Compound; Case; Functional; Remark; log10(A/s⁻¹) at 25 °C (ZPE term included in A); log10 of the rate constant in s⁻¹ from the pre-reaction complex at 400 °C; log10 of the number of reactions per bond per second at 400 °C when equilibrated with the gas at 1 bar; log10(A/s⁻¹) at 400 °C (ZPE term included in A); log10 of the rate constant in s⁻¹ from the pre-reaction complex at 900 °C; log10 of the number of reactions per bond per second at 900 °C when equilibrated with the gas at 1 bar
amorphous GeSe network; reaction Ge-Se + H2 → Ge-H + H-Se of one molecule with one Ge-Se bond, for a representative 2.38 Å Ge–Se bond, attacked Ge coordinated by 2 Se and 2 Ge, leaving Se by 2 Ge, Ge–Se–Ge angle 105°; transition-state theory on r2SCAN+rVV10; "not checked against measurements; a learned potential made the glass; other bonds change too; rough, as the saddle's unstable mode wasn't resolved; no tunnelling or back reaction"; 12.8; 3.3; -7.4; 12.4; 6.9; -1.4